cubic CsTlBr3 (space group Pm-3m) by DFT (PBE) -> formation energy -1.2 eV atom⁻¹
Ca5Mn2Bi6 (space group Pbam) by DFT (PBE) -> formation energy -0.5 eV atom⁻¹
14H-SiC (space group P3m1) by PBE+D3 -> computed band gap Eg 1.9 eV [measured: SiC (phase not stated): band gap 3.3 eV]
Sr2NBr (space group R-3m) by DFT (PBE) (remark: without LO-TO splitting) -> highest-frequency Γ mode without LO–TO splitting 359 cm-1
monoclinic ordered InTe0.5Se0.5 (space group Cm), -2.4% uniaxial strain parallel to [100] by r2SCAN meta-GGA -> computed band gap Eg 0.7 eV
hexagonal ZrWO2 (space group P-6), at p = 2 GPa by DFT (PBE) -> relative volume change -0.917 %
monoclinic SnIn (space group C2/m) by DFT (PBE) (remark: doubtful: the k-mesh, or the interpolation on it, may be too coarse) -> near-Fermi-level density of states (DOS, window half-width ≈ 0.4 eV) 0.480 states/eV per atom
trigonal ordered Mg0.5Zn0.5O (space group P3m1), biaxial ε∥ = -1.5%, (0001) plane by DFT (PBEsol) -> lowest optical-branch frequency at the BZ center (negative for an imaginary mode) 124.6 cm-1, average electronic part of the relative permittivity 3.776, direction-averaged n(0) 1.943